{"formula": "hafnium germanide Hf3Ge2", "sg": "P4/mbm", "case": "at 2.5 GPa", "xc": "HSE06", "volume [Å³ per atom]": 18.5}
{"formula": "Mg2Cd2SeTe3", "sg": "Amm2", "xc": "MACE-MPA-0 (machine-learned potential)", "volume [Å³ per atom]": 33.9}